DFT results

Compound; System; Theory; Ionization energy [eV]
Po2Bi2S; sheet, two layers, parallel, Po over Bi; HSE12; 5.20
GeP; 2D form; HSE06+D3; 6.20